Simulation summary

r2SCAN predicts that SnTiK$_{2}$O$_{4}$ in No. 59 has a mean K Bader volume of 19.3 Å^3, a mean Ti Bader volume of 8.4 Å^3, a mean Sn Bader volume of 24.7 Å^3 and a mean O Bader volume of 17.5 Å^3.